Calculated properties

Calculations on a substitutional Cu impurity at the Au site in monoclinic AuPd [No. 12] (site fraction 1/18) with PET-MAD-S 1.6 (machine-learned potential) yield a substitution energy of 0.00 eV. With r²SCAN, we obtain for a substitutional Nb impurity at the In site (10-fold site) in tetragonal indium monotelluride (site fraction 1/16) (remark: doubtful: the cell's symmetry or starting geometry may have kept it from a lower structure) a substitution energy of 3.30 eV. Calculations on a substitutional Y impurity at the Sc site in hexagonal BiSbSc2 [No. 194] (site fraction 1/16) with r²SCAN yield a substitution energy of -0.35 eV. With GGA-PBEsol, we obtain for a substitutional Zn impurity at the Al site (12-fold site) in tetragonal Al3Co3Ti2 [No. 99] (site fraction 1/12) a substitution energy of 0.35 eV. With r2SCAN+SOC, we obtain for a substitutional W impurity at the vanadium site in A15 AsV3 [No. 223] (site fraction 1/24) (remark: doubtful: it includes the strain energy of another functional's geometry) a substitution energy of 0.94 eV. Calculations on a substitutional Sb impurity at the S site in triclinic ordered ZrS0.4Se1.6 [No. 2] (site fraction 1/4) with BEEF-vdW (remark: doubtful: it includes the strain energy of another functional's geometry) yield a substitution energy of 2.88 eV. Calculations on a substitutional Bi impurity at the Sn site (site 2 of 2) in monoclinic NbS8Sn2Zr [No. 6] (site fraction 1/8) with SevenNet-0 (machine-learned potential) (remark: doubtful: it includes the strain energy of another functional's geometry) yield a substitution energy of 0.40 eV. With HSE06, we obtain for a substitutional Pb impurity at the Sn site in tetragonal Ni3Sn [No. 139] (site fraction 1/8) a substitution energy of 1.20 eV.